Calculated properties

AlRu$_{2}$Ti (P4/mmm, tetragonal) by r2SCAN meta-GGA → formation energy -0.83 eV/atom